DFT results

alpha2-Ti₃Al, Al-site W, 1 in 6 / MS1 (remark: doubtful: it includes the strain energy of another functional's geometry) / substitution energy: 2.0 eV
rhombohedral BaRhPd₂Ga₄(11-20) surface (space group #166), 6.4 Å film / PBEsol / work function: 3.8 eV